DFT results

Calculations on Hf2ZrN [P63/mmc] with DFT-r2SCAN yield a volume of 17.5 Å³ per atom.

Calculations on ThC7 [P-3m1] (no spin) with r2SCAN+rVV10 yield a volume of 11.7 Å³ per atom.